{"formula": "Al₄P₃Sb", "sg": "Amm2, no. 38", "xc": "SevenNet-l3i5 (machine-learned potential)", "θ_D from elastic constants [K]": 396.4}
{"formula": "Mg₃ZnO₄", "sg": "P2/m, no. 10", "xc": "r2SCAN", "θ_D from elastic constants [K]": 797.7}